Y3ScAg6 (space group Amm2) by PET-MAD-S 1.6 (machine-learned potential) -> B0 70 GPa
Ca₂Mg₂PAsI₂ (space group P2/m, No. 10) by r²SCAN -> B0 36 GPa
TaNbAsN (space group Pmm2, No. 25) by GGA-PBEsol -> B0 237 GPa
TiRhCuSi₂ (space group I4̄m2, No. 119) by GGA-PBEsol -> B0 179 GPa
SrCa₂As₂ (space group P3̄m1, No. 164) by PET-OMat-S (machine-learned potential) -> B0 36 GPa
HfTiIr₂Zn₂Ga₂ (space group P4̄m2, No. 115) by GGA-PBEsol -> B0 178 GPa
magnesium germanium nitride (space group I4̄2d, No. 122) by r²SCAN -> B0 164 GPa
Mg₂YIr₂ (space group I4/mmm, No. 139) by HSE -> B0 104 GPa
AgCo₂Al₃ (space group P4/mmm, No. 123) by HSE -> B0 144 GPa
CdHg₂Zn₂O₅ (space group R3m, No. 160) by SevenNet-0 (machine-learned potential) -> B0 100 GPa
Ga₃B₂As₄Sb (space group Cm, No. 8) by PET-MAD-S 1.6 (machine-learned potential) -> B0 80 GPa
CuPtNiAl3 (space group P4mm) by GGA-PBEsol -> B0 164 GPa
Ti₂TaRh₃ (space group P4/mmm, No. 123) by GGA-PBEsol -> B0 228 GPa
TaWCN (space group Pmn2₁, No. 31) by MACE-MPA-0 (machine-learned potential) (remark: doubtful: it relaxed to a cell whose proportions differ from the given one's by over 8%) -> B0 238 GPa
ZnZr3 (space group P-6m2) by GGA-PBEsol -> B0 90 GPa
Ca₂TiGeO₆ (space group Fm3̄m, No. 225) by PET-OMat-S (machine-learned potential) -> B0 176 GPa